First-principles data

According to ωB97X-D3(BJ), gaseous LaMe2(OH)⁺ (doublet, cation of: hydroxodimethyllanthanum) has a zero-point energy E_ZP of 2.129 eV.
According to ωB97X-D3(BJ), gaseous NiBr⁻ (triplet, anion of: nickel monobromide) (remark: a ground state's spin is unsure) has a zero-point energy E_ZP of 0.012 eV and a vibrational wavenumber in the harmonic approximation of 200 1/cm.
According to ωB97X-D3(BJ), gaseous SiH(NMe2)⁺ (doublet, cation of: (dimethylamido)hydridosilicon) has a zero-point energy E_ZP of 2.484 eV.
At the ωB97X-D3(BJ) level, gaseous MoO⁺ (quartet, cation of: molybdenum monoxide) (remark: a ground state's spin is unsure) shows a zero-point energy E_ZP of 0.070 eV and a vibrational wavenumber in the harmonic approximation of 1121 1/cm.
At the ωB97X-D3(BJ) level, gaseous Mo(O)MeCl⁺ (doublet, cation of: chloro(methyl)oxomolybdenum) shows a zero-point energy E_ZP of 1.072 eV, a lowest harmonic vibrational frequency of 99 1/cm and a maximum harmonic wavenumber ν̃_max of 3203 1/cm.
At the ωB97X-D3(BJ) level, gaseous SiCpH3⁺ (doublet, cation of: (cyclopentadienyl)silane) shows a zero-point energy E_ZP of 2.960 eV.
According to ωB97X-D3(BJ), gaseous Al(SiH3)2⁺ (singlet, cation of: bis(silyl)aluminium) has a zero-point energy E_ZP of 1.354 eV.
According to ωB97X-D3(BJ), gaseous TaO2F (name: fluorodioxotantalum) has a zero-point energy E_ZP of 0.210 eV.
According to ωB97X-D3(BJ), gaseous Mg(OAc)2 (name: bis(acetato)magnesium) has a zero-point energy E_ZP of 2.830 eV.
According to ωB97X-D3(BJ), gaseous Rh(EtCp)(C2H4)2 (name: (ethylcyclopentadienyl)bis(ethylene)rhodium) has a zero-point energy E_ZP of 6.863 eV.
At the ωB97X-D3(BJ) level, gaseous CoCl2(NH3)⁺ (quintet, cation of: amminedichlorocobalt) shows a zero-point energy E_ZP of 1.139 eV, a lowest harmonic vibrational frequency of 57 1/cm and a maximum harmonic wavenumber ν̃_max of 3557 1/cm.
At the ωB97X-D3(BJ) level, gaseous Pt(CO)2 (name: dicarbonylplatinum) shows a zero-point energy E_ZP of 0.426 eV, a lowest harmonic vibrational frequency of 18 1/cm and a maximum harmonic wavenumber ν̃_max of 2258 1/cm.